Calculated properties

hybrid DFT (HSE06) predicts that O6RuSr2Ti (Fm-3m) has a maximum local spin moment of 1.506 μB.